Calculations on Mg incorporated on the Ga sublattice neighboring O incorporated on the P sublattice in zinc-blende GaP (#216) (charge -1, spin 1/2, about Cs symmetry, nucleus: P with 4 Ga at 2.35 to 2.36 Å, 5.95 Å from the atom with the most spin, mean of 2 alike) with HSE yield an integrated spin magnetization in the atom's Voronoi volume of 0.019 electrons, a site-projected net spin of s character (PAW sphere) of 0.003 electrons and an atomic p spin population ρ<sub>p</sub> (PAW sphere) of 0.008 electrons. With r2SCAN on HSE06 geometries, we obtain for C incorporated on the Si sublattice neighboring Ti incorporated on the Si sublattice in beta-Si<sub>3</sub>N<sub>4</sub> (charge -1, spin 1/2, about Cs symmetry, nucleus: Si with 4 N at 1.68 to 1.76 Å, 3.01 Å from the atom with the most spin, mean of 2 alike) an integrated spin magnetization in the atom's Voronoi volume of 0.012 electrons. Calculations on Ag incorporated on the Zn sublattice neighboring F incorporated on the O sublattice in wurtzite ZnO (charge +1, spin 1/2, about Cs symmetry, nucleus: Ag with 3 O at 2.05 to 2.14 Å, part of the defect and with the most spin) with DD-PBE0 on HSE06 geometries yield an integrated spin magnetization in the atom's Voronoi volume of 0.422 electrons. Calculations on Ga incorporated on the Sn sublattice neighboring Sb incorporated on the Sn sublattice in tetragonal rutile SnO<sub>2</sub> (charge +1, spin 1/2, about Cs symmetry, nucleus: Sn with 6 O at 2.05 to 2.09 Å, 4.72 Å from the atom with the most spin, mean of 2 alike) with r2SCAN on HSE06 geometries yield an integrated spin magnetization in the atom's Voronoi volume of -0.001 electrons.